DFT results

Formula, Case, Method, Remark, Shortest bond length Si-Si [Å], Longest bond length Si-Si [Å], Bond length Si-C (to the adsorbate) [Å]
pristine p(2×2)-reconstructed Si(100) with buckled dimers, "surface Si atom (bonded to 3 Si, and to C of the adsorbate; 0.2 Å below the adsorbate-free surface's top heavy atom) beside reacted AlMeCl2 (split into AlCl2 (on Si) and CH3 (on Si)), coverage 0.85 × 10¹⁴ cm⁻²", r²SCAN+rVV10, other products may be lower, 2.37, 2.42, 1.88